## orthorhombic MoPt2Si3 (No. 26), substitutional Zn on the Si site (next to 2 Mo, 4 Pt and 2 Si), substitution level 1/12
DFT (PBEsol) results
ΔE_sub: 1.05 eV

## B2 NiAl, neutral antisite Ni on the Al sublattice, 32-atom simulation cell
DFT (PBEsol) results
average outward breathing displacement of the defect's nearest neighbours: 0.014 Å
maximum atomic displacement in the host lattice: 0.057 Å

## LaOBiTe2 (P4/nmm), (110) surface, 4.2 Å film
hybrid DFT (HSE06) results
remark: doubtful: the cells may differ in a second way, such as a distortion that only some of them made, so their differences needn't come from the stated change
ionization potential: 5.22 eV

## monoclinic Ge3Si (No. 12)
MACE-MPA-0 (machine-learned potential) results
average volume per atom: 22.5 Å³/atom

## Ga3Te2Se (Cm), sheet, 1 layer
r2SCAN+rVV10 results
ionization potential: 5.36 eV

## monoclinic ZrSnS4 (No. 10), two-dimensional (2D) nanosheet, 2-layer
r2SCAN+rVV10 results
electron affinity (EA): 6.37 eV

## GeSi2N4 (P21/m), O substituting for N (site 2 of 4), 1 in 16
DFT (PBEsol) results
unit-cell parameter a: 7.861 Å
unit-cell parameter b: 2.959 Å
lattice parameter c: 7.824 Å
average distance from the impurity site to the 3 nearest atoms: 1.892 Å
change in average atomic volume: 2.096 %

## monoclinic CsGaTeS (No. 9)
DFT (PBE) results
enthalpy of formation: -0.90 eV atom⁻¹

## orthorhombic LuSc2N3 (No. 71), (010)-oriented surface, film 6.9 angstroms in thickness
LAK results
remark: doubtful: it includes the strain energy of another functional's geometry
surface energy σ: 1.28 J m-2

## Na3PS4, slab cut parallel to the (001) plane, thickness: approx. 14 Å, indexing: ordered cell, substitution: Se for outermost S
DFT (PBE) results
electron affinity (EA): 3.60 eV

## Sn2SiGeS4Se4 (C2)
DFT (PBEsol) results
mean nearest-neighbour (NN) distance of germanium for a coordination number of 4: 2.295 Å
mean nearest-neighbour (NN) distance of silicon for a coordination number of 4: 2.207 Å

## MnVInB2 (C2/m)
DFT (PBEsol) results
crystallographic density D_x: 7.516 g/cm^3
⟨d_NN⟩: 2.075 Å
unit-cell parameter a: 5.896 Å
unit-cell parameter b: 5.959 Å
lattice parameter c: 6.272 Å
interaxial angle β in the conventional cell: 103.7 degrees

## orthorhombic TiTaAl4 (No. 38), (010)-oriented surface, film 7.9 angstroms in thickness
DFT (PBE) results
electron work function: 4.33 eV

## tetragonal FeNiO2 (No. 123)
PW91 results
net magnetic moment μ: 1.50 μB per atom

## trigonal LiGaS2 (No. 156), (11-20)-oriented surface, film 11.4 angstroms in thickness
PBE0@PBE results
calculated VBM–CBM gap: 3.45 eV
expt.: bulk LiGaS2 (Pna21): band gap 4.15 eV

## orthorhombic Cu2NiSn (No. 40), (100)-oriented surface, film 8.6 angstroms in thickness
DFT (PBE) results
electron work function: 4.56 eV

## monoclinic YSc2N3 (No. 12), substitutional Al on the Sc site, substitution level 1/10
DFT (PBEsol) results
unit-cell parameter a: 5.633 Å
unit-cell parameter b: 9.726 Å
lattice parameter c: 3.231 Å
average distance from the impurity site to the 6 nearest atoms: 2.234 Å
change in average atomic volume: -1.179 %

## AlB2-type HfB2 (P6/mmm), (11-20) surface, 4.7 Å film
DFT (PBEsol) results
electron work function: 4.31 eV
expt.: HfB2 (P6/mmm): work function 3.83 eV

## orthorhombic Ag2S (No. 63), (010)-oriented surface, film 13.9 angstroms in thickness
PET-OMAD-S (machine-learned potential) results
surface energy σ: 0.23 J m-2

## monoclinic Hf2Sn2S3Te4Se (No. 6)
r2SCAN+D3(BJ) results
enthalpy of formation: -0.81 eV atom⁻¹

## tetragonal Ga3NAs2 (No. 119), (100)-oriented surface, film 5.7 angstroms in thickness
DFT (PBE) results
⟨d_NN⟩: 2.218 Å
vertical distance between the film's topmost and bottommost nuclei: 4.608 Å
shortest interatomic distance: 1.957 Å

## trigonal AuCu2 (No. 164)
PBE+D3(BJ) results
calculated VBM–CBM gap: 0.00 eV

## rhombohedral TiWC2 (No. 166), (11-20)-oriented surface, film 6.0 angstroms in thickness
DFT-LDA results
electron work function: 4.50 eV

## hexagonal InAlO3 (No. 194)
DFT (PBEsol) results
average volume per atom: 10.9 Å³/atom